Computed values

Within PBEsol+SOC, NaMnO2 in P-1 is found to have a net magnetic moment of 0.00 μB/atom.
Ag2AlFeCl6I2 in P1 (AFM stacking of FM (010) layers) was studied in HSE, where its net magnetic moment equals 0.00 μB/atom.
Within HSE, CoRh4 in I4/m (in the unit cell of IrRh4) is found to have a net magnetic moment of 0.84 μB/atom.
CrMnPt6 in P4/mmm was studied in r²SCAN, where its net magnetic moment equals 0.95 μB/atom.
Within MS-B86bl, Cr2OTeCl2 in Pmmn (P = 1 GPa) is found to have a net magnetic moment of 1.08 μB/atom.
InZnVF6 in P312 (spins ferromagnetic) was studied in SCAN, where its net magnetic moment equals 0.22 μB/atom.
CoCrF6 in R-3 was studied in HSE, where its net magnetic moment equals 0.12 μB/atom.
Within r²SCAN, thortveitite-type Mn2V2O7 (-2.4% biaxial strain in (001), no Poisson relaxation) is found to have a net magnetic moment of 0.91 μB/atom.